First-principles data

r²SCAN+rVV10 predicts that layered hexagonal GaN doped with 8.33 cat% In, held flat (clamped to the wurtzite phase's (0001) plane at -2% biaxial strain, one quasi-random Ga44In4N48 cell) has a Bader charge of Ga (average) of 1.66 e, a Bader charge of In (average) of 1.65 e and a Bader charge of N (average) of -1.66 e.